Simulation summary

| compound | space group | method | remark | excess enthalpy over a mechanical mixture of Pm-3m Y3AlC and Pm-3m Ti3AlC [meV atom⁻¹] |
|---|---|---|---|---|
| tetragonal AlTiY2C | P4/mmm, No. 123 | PET-OMAD-S (machine-learned potential) | doubtful: the cell and its end members may not have kept one structure | 77.81 |